DFT results

* Ga3Sb2As (Cmc21, #36): HSE06 theoretical minimum direct band gap 0.94 eV, theoretical band gap including spin-orbit coupling 0.74 eV
* Ga3ZnHgAs3Se2 (Pmn21, #31): r²SCAN+rVV10 theoretical minimum direct band gap 0.72 eV
* W2Cs6O9 (Fm-3m, #225): HSE06 theoretical minimum direct band gap 3.00 eV
* CsAl3Ge3O11 (P21): r2SCAN theoretical minimum direct band gap 3.29 eV
* Ta2Mg2SrBaN6 (Pmmn, #59): HSE06 theoretical minimum direct band gap 2.34 eV
* ZrLa2CaO6 (P21/c, #14): HSE06 theoretical minimum direct band gap 6.16 eV
* WCoN2 (P63/mmc, #194): HSE06 theoretical minimum direct band gap 0.69 eV
* BeCs2SiTe4 (C2, #5): HSE06 theoretical minimum direct band gap 2.43 eV, theoretical band gap including spin-orbit coupling 2.16 eV
* Cu5AuGa2Al4O12 (P2/m): HSE06 theoretical minimum direct band gap 2.87 eV
* Ge6Ir4Te3Se3 (R-3, #148): HSE06 theoretical minimum direct band gap 1.35 eV, theoretical band gap including spin-orbit coupling 1.31 eV
* CrGeO5 (Pc, #7): HSE06 theoretical minimum direct band gap 2.48 eV, theoretical band gap including spin-orbit coupling 2.37 eV
* Ga14Sr12O33 (I-4, #82): HSE06 theoretical minimum direct band gap 2.47 eV, mass density 4.22 g/cm³, energy above the convex hull of competing phases 24 meV/atom
* Li2GeSe2S (Cmc21, #36): HSE06 theoretical minimum direct band gap 2.95 eV, theoretical band gap including spin-orbit coupling 2.74 eV
* BeZn2CdS4 (I-42m, #121): HSE06 theoretical minimum direct band gap 3.53 eV
* Mg3YSrLiN4 (Pc, #7): PBE0 theoretical minimum direct band gap 3.83 eV, theoretical band gap including spin-orbit coupling 3.82 eV, mass density 3.94 g/cm³, energy above the convex hull of competing phases 60 meV/atom
* Ca3C3Se (P-6m2, #187): B3LYP theoretical minimum direct band gap 3.24 eV, theoretical band gap including spin-orbit coupling 2.40 eV, mass density 2.86 g/cm³, energy above the convex hull of competing phases 79 meV/atom